Within ωB97M-V/SMD//B3LYP-D4, the third intermediate in the aqueous cleavage of the Ta-O bond of TaO(OH)2-OTaO(OH)2 (a cluster model of Ta2O5) by HF2⁻ (3 further explicit waters, etchant at 1 mol/L, a path on which the metal first binds the new group; at this point: with the bond whole and a new group other than water on the metal) is found to have a Ta–O(leaving group) Wiberg bond index of 1.01.